Calculated properties

formula; symmetry; theory; formation enthalpy [eV atom⁻¹]
Na2AgAuTe2; P-6m2; MS0; -0.60
TiVNi8; Pmmm; PBEsol; -0.18